DFT (r2SCAN) predicts that an oxygen self-interstitial (O$_\text{i}$) in magnesia (in its lowest form at each charge) (remark: not checked against measurements) has an Ω$_{rel}$ for q = -2 with E$_{F}$ at the valence-band maximum of 28.5 Å³, a charge-state -2 relaxation volume, Fermi level pinned to the conduction band edge of 8.9 Å³, a rate of change of the formation energy with equibiaxial tensile strain in (001), charge -2, Fermi level at the top of the valence band of -412 meV/% and a strain coefficient of the formation energy for uniaxial stress along [110], tension positive, charge state q = -2, E$_{F}$ = VBM of -196 meV/%.
DD-r2SCAN predicts that a pair made of the hydrogen interstitial and fluorine on the oxygen site (H$_\text{i}$–F$_\text{O}$) in alpha-quartz silicon dioxide (P3$_{2}$21) (in its lowest form at each charge) (remark: the pair may not be bound; not checked against measurements) has an Ω$_{rel}$ for q = +2 with E$_{F}$ at the valence-band maximum of -8.0 Å³, a charge-state +2 relaxation volume, Fermi level pinned to the conduction band edge of 33.4 Å³, a rate of change of the formation energy with equibiaxial tensile strain in (001), charge +2, Fermi level at the top of the valence band of 33 meV/%, a strain derivative of the defect formation energy for uniaxial stress along [100] (tensile strain positive), charge state +2, E$_{F}$ at the VBM, minimum over defect orientations of -12 meV/% and a max. dE_f/dε over orientations (uniaxial stress ∥ [100], tensile ε > 0, q = +2, E$_{F}$ = E$_{VBM}$) of 56 meV/%.
DFT (r2SCAN) gives Ti on In's site next to a vacancy of In in zinc-blende InP (F-43m) (in the lowest form on its migration path) (remark: this method missed its lab check) an Ω$_{rel}$ for q = -2 with E$_{F}$ at the valence-band maximum of -25.7 Å³ and a charge-state -2 relaxation volume, Fermi level pinned to the conduction band edge of -53.0 Å³.
DD-r2SCAN gives tantalum on the hafnium site (Ta$_\text{Hf}$) in monoclinic hafnia (in its lowest form at each charge) (remark: not checked against measurements) a V$_{rel}$ (q = 0) of -1.0 Å³.
RPBE gives a substitutional scandium dopant (Sc$_\text{W}$) in tungsten (remark: the same calculation in PBEsol missed its lab check) an Ω$_{rel}$ of 2.6 Å³, a rate of change of formation energy with (110) in-plane biaxial tensile strain of -57 meV/% and a strain coefficient of the formation energy for uniaxial stress along [100], tension positive of -22 meV/%.
DFT (PBEsol) gives interstitial Cu in CaF2 (Fm-3m) (in the lowest form on its migration path) (remark: not checked against measurements) an Ω$_{rel}$ for q = +1 with E$_{F}$ at the valence-band maximum of 8.3 Å³ and a charge-state +1 relaxation volume, Fermi level pinned to the conduction band edge of 19.2 Å³.
DFT (r2SCAN) gives iridium on the silicon site (Ir$_\text{Si}$) in zinc blende silicon carbide (in its lowest form at each charge) (remark: not checked against measurements) an Ω$_{rel}$ for q = +1 with E$_{F}$ at the valence-band maximum of 5.6 Å³, a charge-state +1 relaxation volume, Fermi level pinned to the conduction band edge of 5.1 Å³, a rate of change of the formation energy with equibiaxial tensile strain in (001), charge +1, Fermi level at the top of the valence band of -106 meV/% and a strain coefficient of the formation energy for uniaxial stress along [110], tension positive, charge state q = +1, E$_{F}$ = VBM of -56 meV/%.
DFT (r2SCAN) predicts that a titanium-on-aluminum antisite defect (Ti$_\text{Al}$) in titanium trialuminide (I4/mmm) (site of multiplicity 2 and symmetry 4/mmm, D022 structure) has an Ω$_{rel}$ (supercell size: 108 sites) of 2.6 Å³, a net atomic charge of antisite Ti from Bader analysis of 0.70 e and a magnetic moment of the antisite Ti atom of 0.56 μB.
DFT (PBEsol) gives the beryllium interstitial (Be$_\text{i}$) in monoclinic zirconium dioxide (P2$_{1}$/c) (in the lowest form on its migration path) (remark: not checked against measurements) an Ω$_{rel}$ for q = +2 with E$_{F}$ at the valence-band maximum of -1.5 Å³ and a charge-state +2 relaxation volume, Fermi level pinned to the conduction band edge of 0.4 Å³.
DFT (r2SCAN) predicts that hydrogen hopping between interstitial positions in molybdenum (Im$\bar{3}$m) (at the highest saddle for diffusion in three dimensions, H next to 5 Mo) (remark: rough, from a coarse k-mesh) has an Ω$_{rel}$ of 2.9 Å³.
hybrid DFT (HSE06) predicts that Ge on Zn's site in zinc-blende ZnS (F-43m) (in its lowest form at each charge) (remark: not checked against measurements) has an Ω$_{rel}$ for q = +2 with E$_{F}$ at the valence-band maximum of 10.3 Å³, a charge-state +2 relaxation volume, Fermi level pinned to the conduction band edge of 30.5 Å³, a rate of change of the formation energy with equibiaxial tensile strain in (001), charge +2, Fermi level at the top of the valence band of -40 meV/% and a strain coefficient of the formation energy for uniaxial stress along [110], tension positive, charge state q = +2, E$_{F}$ = VBM of -20 meV/%.
DFT (PBEsol) gives the arsenic interstitial (As$_\text{i}$) in argutite (germania) (in the lowest form on its migration path) (remark: a rival form or path lies close; not checked against measurements) an Ω$_{rel}$ for q = +3 with E$_{F}$ at the valence-band maximum of 24.8 Å³ and a charge-state +3 relaxation volume, Fermi level pinned to the conduction band edge of 49.5 Å³.
DFT (r2SCAN) gives the hydrogen interstitial (H$_\text{i}$) in wurtzite beryllia (in the lowest form on its migration path) (remark: not checked against measurements) an Ω$_{rel}$ for q = -1 with E$_{F}$ at the valence-band maximum of 6.6 Å³ and a charge-state -1 relaxation volume, Fermi level pinned to the conduction band edge of -1.3 Å³.
hybrid DFT (HSE06) gives a substitutional aluminum dopant (Al$_\text{Si}$) in silicon (in its lowest form at each charge) an Ω$_{rel}$ for q = -1 with E$_{F}$ at the valence-band maximum of 5.4 Å³, a charge-state -1 relaxation volume, Fermi level pinned to the conduction band edge of 8.3 Å³, a rate of change of the formation energy with equibiaxial tensile strain in (001), charge -1, Fermi level at the top of the valence band of -42 meV/% and a strain coefficient of the formation energy for uniaxial stress along [110], tension positive, charge state q = -1, E$_{F}$ = VBM of -20 meV/%.
DD-r2SCAN gives a vacancy of In next to interstitial H in bixbyite In2O3 (Ia-3) (in its lowest form at each charge) (remark: not checked against measurements) an Ω$_{rel}$ for q = -2 with E$_{F}$ at the valence-band maximum of 3.0 Å³, a charge-state -2 relaxation volume, Fermi level pinned to the conduction band edge of -8.4 Å³, a lowest (most negative or least positive) strain derivative of the formation energy among defect orientations, (001) biaxial tension, charge state -2, Fermi level at the valence band maximum of -75 meV/%, a maximum dE_f/dε over defect orientations for biaxial tensile strain in the (001) plane, q = -2, E$_{F}$ at the VBM of 7 meV/%, a strain derivative of the defect formation energy for uniaxial stress along [110] (tensile strain positive), charge state -2, E$_{F}$ at the VBM, minimum over defect orientations of -34 meV/% and a max. dE_f/dε over orientations (uniaxial stress ∥ [110], tensile ε > 0, q = -2, E$_{F}$ = E$_{VBM}$) of 35 meV/%.
DFT (r2SCAN) predicts that arsenic on the aluminum site (As$_\text{Al}$) in aluminum nitride (in its lowest form at each charge) (remark: not checked against measurements) has an Ω$_{rel}$ for q = -2 with E$_{F}$ at the valence-band maximum of 14.3 Å³, a charge-state -2 relaxation volume, Fermi level pinned to the conduction band edge of 0.8 Å³, a rate of change of the formation energy with equibiaxial tensile strain in (001), charge -2, Fermi level at the top of the valence band of -395 meV/%, a strain derivative of the defect formation energy for uniaxial stress along [100] (tensile strain positive), charge state -2, E$_{F}$ at the VBM, minimum over defect orientations of -160 meV/% and a max. dE_f/dε over orientations (uniaxial stress ∥ [100], tensile ε > 0, q = -2, E$_{F}$ = E$_{VBM}$) of -103 meV/%.
DFT (r2SCAN) gives a substitutional nickel dopant (Ni$_\text{Cu}$) in copper (Fm$\bar{3}$m) an Ω$_{rel}$ (supercell size: 216 sites) of -1.4 Å³, a nearest defect atom–Cu distance of 2.52 Å and a QTAIM charge of the Ni defect atom of -0.08 e.
DFT (r2SCAN) predicts that a substitutional rhenium dopant (Re$_\text{Ir}$) in iridium (Fm$\bar{3}$m) has an Ω$_{rel}$ (supercell size: 216 sites) of 0.3 Å³, a nearest defect atom–Ir distance of 2.70 Å and a QTAIM charge of the Re defect atom of 0.84 e.
DFT (r2SCAN) predicts that F bound to the N vacancy in titanium mononitride (Fm$\bar{3}$m) (F next to 6 Ti and 12 N) (remark: rough, from a coarse k-mesh) has an Ω$_{rel}$ of 4.9 Å³.
DFT (PBEsol) predicts that the boron interstitial (B$_\text{i}$) in IGZO (P2/m) (with its cations ordered, in the lowest form on its migration path) (remark: a rival form or path lies close; not checked against measurements) has an Ω$_{rel}$ for q = +3 with E$_{F}$ at the valence-band maximum of 19.2 Å³ and a charge-state +3 relaxation volume, Fermi level pinned to the conduction band edge of 29.1 Å³.
DFT (r2SCAN) gives F on O's site next to W on Hf's site in HfZrO4 (Pc) (an ordered alloy, in its lowest form at each charge) (remark: not checked against measurements) an Ω$_{rel}$ for q = -1 with E$_{F}$ at the valence-band maximum of 5.1 Å³ and a charge-state -1 relaxation volume, Fermi level pinned to the conduction band edge of 3.1 Å³.
DFT (r2SCAN) gives Pd on Cu's site in CuAl2 (I4/mcm) an Ω$_{rel}$ (supercell size: 192 sites) of 5.0 Å³, a nearest defect atom–Cu distance of 2.49 Å and a QTAIM charge of the Pd defect atom of -3.12 e.
DFT (r2SCAN) predicts that Al on Ti's site next to N on O's site in anatase TiO2 (I41/amd) (in its lowest form at each charge) (remark: not checked against measurements) has an Ω$_{rel}$ for q = +1 with E$_{F}$ at the valence-band maximum of 9.0 Å³ and a charge-state +1 relaxation volume, Fermi level pinned to the conduction band edge of 8.5 Å³.
DFT (r2SCAN) gives C on N's site in beta-Si3N4 (P63/m) (in its lowest form at each charge) (remark: not checked against measurements) an Ω$_{rel}$ for q = -1 with E$_{F}$ at the valence-band maximum of 3.7 Å³, a charge-state -1 relaxation volume, Fermi level pinned to the conduction band edge of 1.4 Å³, a rate of change of the formation energy with equibiaxial tensile strain in (001), charge -1, Fermi level at the top of the valence band of -63 meV/%, a strain derivative of the defect formation energy for uniaxial stress along [100] (tensile strain positive), charge state -1, E$_{F}$ at the VBM, minimum over defect orientations of -48 meV/% and a max. dE_f/dε over orientations (uniaxial stress ∥ [100], tensile ε > 0, q = -1, E$_{F}$ = E$_{VBM}$) of 40 meV/%.